| crystal | symmetry | system | method | result |
|---|---|---|---|---|
| AcNaS2 | R-3m | - | HSE06 with spin-orbit coupling | calculated band gap 3.65 eV |
| Mn2Co2N | P4/mmm | (102) surface | DFT-r2SCAN | surface energy σ 1.66 J m-2 |
| Cs2O2Pt | Immm | - | DFT-r2SCAN | calculated density 7.97 g cm⁻³; energy above the lowest-energy combination of other phases 96 meV atom⁻¹; cohesive energy of the solid 3.63 eV atom⁻¹ |
| L12 MnNi3 | - | - | DFT-r2SCAN | calculated density 8.59 g cm⁻³; energy above the lowest-energy combination of other phases -33 meV atom⁻¹; cohesive energy of the solid 4.50 eV atom⁻¹; D(E_F) 0.44 per eV per atom |
| silyl chloride | Cmc2_1 | - | HSE06+D3 | calculated minimum direct band gap 7.15 eV; calculated density 1.34 g cm⁻³ |
| AgCsF5 | P4/nmm | - | DFT-r2SCAN | calculated density 4.23 g cm⁻³; energy above the lowest-energy combination of other phases 31 meV atom⁻¹; cohesive energy of the solid 2.80 eV atom⁻¹ |
| CuF6Mn | I4/mmm | - | DFT-r2SCAN | FM stabilisation energy against the most favourable competing order -10.4 meV per magnetic atom |
| Ta2Tc3Ti4 | I4mm | - | DFT-r2SCAN | formation energy per atom -0.37 eV atom⁻¹ |
| lithium nickel dioxide | Pna2_1 | - | r²SCAN+U | magnetization M 0.00 μ_B/atom |
| NaPSr | F-43m | - | DFT-HSE06 | calculated minimum direct band gap 2.56 eV |
| Bi2CdS4 | C2/m | gap: own, wavelength: 589, thickness: 500 | r²SCAN+rVV10 with independent particles and r²SCAN+rVV10's gap | variation of the optical absorption onset with polarisation 0.32 eV; α(589 nm) 2.90 per μm; maximum theoretical power conversion efficiency (PCE) of a solar absorber layer 500 nm thick 20.2 %; independent-particle electronic dielectric constant 11.08 |
| CaMn2O4-type manganomanganic oxide | - | double counting: following, kelvin: 600 | PBEsol+DMFT at 600 K | relative spectral weight of the magnetic ions at the poorer edge of that gap 65 % |
| Ag2CaO4 | I4_1/a | - | DFT-r2SCAN | decomposition energy per O2 released 0.82 eV per molecule; mass of O2 liberated in step 1 per unit mass of starting material 8.0 % |
| SrCuScSe3 | Cmcm | - | DFT-r2SCAN | calculated density 5.27 g cm⁻³; energy above the lowest-energy combination of other phases -28 meV atom⁻¹; cohesive energy of the solid 4.58 eV atom⁻¹ |
| stannic selenite | P2_1/c | - | DFT-HSE06 | calculated minimum direct band gap 5.25 eV |
| BeMn2P2 | Ibam | - | DFT-r2SCAN | volume per atom 16.7 Å^3/atom |